{"compound": "Mg3Al2Se6", "space_group": "R3", "system": "at 300 K", "method": "r2SCAN+rVV10", "third-order anharmonic force in classically sampled thermal configurations as a percent of the harmonic force": 20, "four-phonon share of heat-carrying phonon scattering in per cent": 8, "percentage contribution of tunneling to thermal conductivity": 2}
{"compound": "InAlSnF6", "space_group": "#8", "method": "r2SCAN and r2SCAN+rVV10", "remark": "signs depend on the cell's orientation", "electro-optic coefficient r21 [pm/V]": -1.99, "electro-optic coefficient r51 [pm/V]": 1.93, "electro-optic coefficient r31 [pm/V]": -1.48, "electro-optic coefficient r53 [pm/V]": 0.58}